DFT results

Q: What does r2SCAN+SOC give for tetragonal BaPdSiGe2 [I4mm] (+3% (100) biaxial strain)?
A: The average volume per atom is 22 Å³/atom.

Task: estimate the AM05 result for rhombohedral ordered In0.2Ga0.8P0.4As0.6 [R3m] (remark: doubtful: it includes the strain energy of another functional's geometry).
Answer: E_form -0.3 eV atom⁻¹

Q: What does DFT-PBEsol give for YLuGe2O7 [C2]?
A: The average volume per atom is 14 Å³/atom.

Task: estimate the HISS result for tetragonal AgHg2AlO4 [I-42m] (remark: doubtful).
Answer: calculated band-gap energy 1.3 eV

Q: What does WC give for tetragonal K2CdGeSe4 [I-42m]?
A: The calculated smallest direct gap is 1.806 eV.

Q: What does MACE-MPA-0 (machine-learned potential) give for KLaSn2O6 [Imm2]?
A: The average volume per atom is 14 Å³/atom.

Q: What does DFT (LDA) give for tetragonal ZrVRu2 [P4/mmm]?
A: The E_form is -0.3 eV atom⁻¹.

Task: estimate the r2SCAN-L result for tetragonal Li4OCl2 [I4/mmm].
Answer: calculated smallest direct gap 5.999 eV

Task: estimate the DFT-PBEsol result for tetragonal Y6Ru4AgAu [I4/mmm].
Answer: K0 107 GPa

Task: estimate the DFT (r2SCAN) result for rhombohedral ordered Sn0.5Ge0.2Si0.3 [R3m] (at 1 gigapascals) (remark: without LO-TO splitting).
Answer: highest-frequency Γ mode without LO–TO splitting 365 cm⁻¹

Task: estimate the DFT-PBEsol result for orthorhombic MoSbAs [Cmc21].
Answer: average volume per atom 19 Å³/atom

Task: estimate the MACE-MPA-0 (machine-learned potential) result for monoclinic ordered Hf0.5Zr0.5V5 [C2/m] (remark: without LO-TO splitting).
Answer: highest-frequency Γ mode without LO–TO splitting 250 cm⁻¹